DFT results

HCOOH* → HCO* + OH* on Rh(100); rev-vdW-DF2; dTS(C-O), breaking bond: 1.61 angstrom; transition-state imaginary-mode wavenumber with immobile slab atoms, sign dropped: 41 cm^-1; net Bader charge on the adsorbate in the activated complex: -0.51 e; zero-point energy correction to the forward activation energy: -0.05 eV